compound	space group	system	functional	remark	result
second TS of Si-N bond scission by the HF2⁻ ion in aqueous solution (Si(OH)3-NHSiH3 cluster model of silicon nitride)	-	6 further explicit waters, etchant at 1 mol/L, associative path; at this point: Si-N breaks	B3LYP-D4/C-PCM	-	Si-N distance (bond to the leaving group) 2.837 Å; magnitude of the imaginary frequency 54 cm-1
monoclinic hafnia	P2_1/c	strontium at the hafnium position adjacent to hydrogen at an interstitial site, charge -1, atom: Sr with 7 O at 2.27 to 2.46 Å and 1 H at 2.76 Å, part of the defect	r²SCAN	-	Bader charge of Sr (ground state) 1.58 e
amorphous In-Zn oxide (In:Zn = 5:1)	-	In atom (with a share of the trapped electrons; neighbours O at 2.11, 2.16, 2.34 and 2.53 Å; nearest metal In at 3.01 Å; 1.76 Å from the defect) at an O vacancy (charge 0; the missing O was bonded to 3 In; nearest metals In at 1.8 Å, In at 1.9 Å, In at 2.4 Å, Zn at 3.0 Å and In at 3.8 Å)	r2SCAN ΔSCF	not checked against measurements; a learned potential made the glass	core-level In 3d binding-energy shift (relative to its element's mean in the defect-free film) -0.36 eV
vacant O site near the interface of the HfO2/SiO2 stack on the (001) face of Si	-	a-SiO2, 0.1 Å from interface 3, the 2nd SiO2/HfO2 interface, site with 3 Hf neighbours	HSE	one site in one model; this method missed its lab check	isotropic Hf-177 hyperfine coupling of the atom with the most spin (charge state +1) 504.6 MHz
hexagonal gallium nitride	-	silver at the gallium position, charge -1, spin 1/2, about C3v symmetry, nucleus: N with 3 Ga at 1.88 to 1.90 Å and 1 Ag at 2.20 Å, 3.53 Å from the atom with the most spin, mean of 3 alike	HSE	-	net p spin on the atom (in its PAW sphere) 0.043 electrons
substitutional Co on Si sites at the (101) twin boundary in C54 TiSi2	-	areal solute density 2.49 atoms/nm², lattice parameters ordered a < b < c	DFT-LDA	the functionals differ on the solute's moment	magnetic moment of the Co solute 0.31 μB
aqueous reaction of H3PO4 with Si(OH)3–NHSi(NH2)3 (a molecular model of silicon nitride) to cleave the Si–N linkage	-	3 additional explicit H₂O, etchant at 1 mol L⁻¹, associative reaction path	r2SCAN-D4/SMD//B3LYP-D4	this method missed its lab check; the change with temperature is unreliable; ωB97M-V's Si-N barriers are far below those from measured etch rates	log10 of the Eyring rate per bond in s⁻¹ (80 °C, 1 mol/L of etchant) 4.2; log10 of the Eyring rate per bond in s⁻¹ (160 °C, 1 mol/L of etchant) 5.9
bare Cu(111)	-	surface Cu atom (bonded to 9 Cu, and to I of the adsorbate; level with the adsorbate-free surface's top heavy atom; one of 6 alike) beside reacted BI3 (split into BI (on Cu) and 2 × I (on Cu)), coverage 1.14 per nm²	RPBE ΔSCF on r2SCAN+rVV10 geometries	its lab check passed, but had no case like this; other products may be lower	core-level Cu 2p3/2 binding energy (from the Fermi level, calibrated to one measured line) 932.69 eV; core-level Cu 2p3/2 binding-energy shift (relative to the substrate's own line) -0.12 eV